First-principles data

β-Ga2O3 in C2/m, Se on O's site, on the O site with 3 Ga neighbours at a mean 1.91 Å, net spin 0 μB at charge +4 and 1 μB at charge +3, in a metastable form at charge +4 / HSE06 (remark: it has rearranged away from the named sites; one charge is never the lowest (negative U); an unsure charge correction) / mass-weighted displacement ΔQ between charge states +4 and +3 5.04 amu^½ Å / maximum atomic displacement between charge states +4 and +3 0.45 Å